Simulation summary

Task: estimate the harmonic transition-state theory on rev-vdW-DF2 result for the splitting of surface-bound MoO2(NH3)Cl2 into surface-bound MoO2(NH3)Cl and one chlorine adatom on the (001) face of beta-Mo2N terminated by molybdenum and nitrogen (remark: this method missed its lab check on barriers).
Answer: log10 of the forward rate coefficient in s⁻¹ at 200 °C 9.2, log10 of the forward rate coefficient in s⁻¹ at 300 °C 9.9, log10 of the forward rate coefficient in s⁻¹ at 400 °C 10.4 and log10 of the site-normalized backward rate constant in s⁻¹ at unit coverages, 300 °C 11.3

Task: estimate the r2SCAN+rVV10 result for W5 adsorbed on single-layer 1T-HfS2 (lowest form found, unreacted with the surface) (remark: this method missed its lab check; rests on an intact structure that is metastable against reacting with the surface).
Answer: energy gain per atom on clustering of isolated adatoms (positive if clustering is favourable) 0.76 eV, adatom detachment energy (one atom, final state an isolated adatom) 1.51 eV, E_f/atom, referenced to the bulk metal 3.26 eV, binding energy per atom relative to free atoms (positive = bound) 5.09 eV and energy required to break up into separate 3- and 2-atom clusters on the surface 3.79 eV

Task: estimate the rev-vdW-DF2 on r2SCAN+rVV10 geometries result for the reaction La-O + HF → La-F + H-O of one molecule with one La-O bond in vitreous LaAlO3 (mean over 3 typical bonds) (remark: the same calculation in r2SCAN+rVV10 missed its lab check on reaction energies; a learned potential made the glass; the search is unsure in glasses with a metal; many such bonds gave no path).
Answer: product-state energy with the free molecule plus empty glass as the zero of energy (negative = more stable) -0.79 eV

Task: estimate the r2SCAN+rVV10 result for the band of the rock of SiH3 bonded to Si (mixed with the motion of the slab's own bonds; 4 modes per cell) at the reacting site after the step Si2H6(g) → SiH3* + SiH3* (at the two atoms of one dimer (bare Si and bare Si)) on otherwise H-covered Si0.25Ge0.75(001)-2×1 (2.5 nm² cell) (remark: the product may have lower forms).
Answer: intensity-weighted ⟨ν̃_harm⟩ 516 cm-1 and ν̃_harm with H replaced by ²H 406 cm-1